Formula  Symmetry  System  Theory  Remark  Result
ScRhNiZn  F-43m  -  DFT (r2SCAN)  -  mean Fermi velocity 3.447 10⁵ m/s; Drude plasma energy (mean over directions) 3.756 eV; resistivity times mean free path, ρλ (mean over directions) 13.56 10⁻¹⁶ Ω m²
VWTaRu  F-43m  -  hybrid DFT (HSE06)  doubtful  mean Fermi velocity 3.506 10⁵ m/s
Cu$_3$Cd  Pm-3m  -  hybrid DFT (HSE06)  doubtful  mean Fermi velocity 12.48 10⁵ m/s
ScInGaAl  Pmmm  -  DFT (r2SCAN)  doubtful  mean Fermi velocity 6.307 10⁵ m/s
Mn$_2$AlGe  I4mm  -  AM05  -  mean Fermi velocity 2.039 10⁵ m/s
TaNi$_2$Ag  P4/mmm  constrained to the VNi$_2$Ag lattice  hybrid DFT (HSE06)  doubtful  mean Fermi velocity 6.467 10⁵ m/s
PdCuSi$_2$  P4/mmm  -  DFT-PBEsol  doubtful  mean Fermi velocity 7.700 10⁵ m/s
Ca$_3$Sn  Pm-3m  -  DFT-PBEsol  doubtful  mean Fermi velocity 1.908 10⁵ m/s
IrCuAl$_2$  P-6m2  constrained to the NiCuAl$_2$ lattice  r2SCAN+rVV10  doubtful  mean Fermi velocity 5.682 10⁵ m/s
beta-zirconium monosilicide  -  +1% isotropic strain within the (010) plane  WC  doubtful  mean Fermi velocity 4.415 10⁵ m/s
tin arsenide  P6$_3$/mmc  -  DFT (LDA)  doubtful  mean Fermi velocity 9.659 10⁵ m/s
AuAs  P-3m1  -  rev-vdW-DF2  doubtful  mean Fermi velocity 7.908 10⁵ m/s